DFT results

1. transformation of Br₂ plus Zn(OH)(SeH)(H₂O)₂ into ZnBr(OH)(H₂O)₂ plus SeHBr under aqueous conditions, undissociated molecules at 1 mol/L in pure water, no explicit solvent: LC-ωPBE-D3(BJ)/SMD//B3LYP-D4 (remark: checked against only a few measurements) reaction free energy at 25 °C -120.6 kJ/mol